First-principles data

crystal  symmetry  case  method  average screening-induced shift of the iridium 4f7/2 level [eV]
Ti5Ir3  #123  element: Ir  r²SCAN  0.03